When Ag4Mg8ZnAl3Te16 (P-4m2, no. 115) is calculated with r²SCAN, the mean atomic volume is 32 Å³/atom.

We ran r2SCAN+rVV10 on Cs18Br19 (P2/m, no. 10) and found that its mean atomic volume is 39 Å³/atom.

We ran r2SCAN+rVV10 on Sr2BeAs2 (P4_2/mcm, no. 132) and found that its mean atomic volume is 25 Å³/atom.

When HfFeSb (F-43m) is calculated with r²SCAN, the mean atomic volume is 19 Å³/atom.

We ran r²SCAN on spinel ZnGa2O4 and found that its mean atomic volume is 10 Å³/atom.

When La12AgTa3O28 (P2/m, no. 10) is calculated with r2SCANh, the mean atomic volume is 15 Å³/atom.

When PtSnTe (Pbca, no. 61) is calculated with r2SCAN+rVV10, the mean atomic volume is 24 Å³/atom.

We ran r2SCAN+rVV10 on Sr3GeSi2O9 (C2/c, no. 15) and found that its mean atomic volume is 15 Å³/atom.

When Zn32S31 (P-43m) is calculated with r²SCAN, the mean atomic volume is 20 Å³/atom.

When Co2SbAs (P-6m2, no. 187) is calculated with r2SCAN+rVV10, the mean atomic volume is 15 Å³/atom.

We ran r²SCAN on ZnGaPS (Pmn2_1, no. 31) and found that its mean atomic volume is 20 Å³/atom.

When Ga3AlN4 (Cmcm) is calculated with HSE, the mean atomic volume is 12 Å³/atom.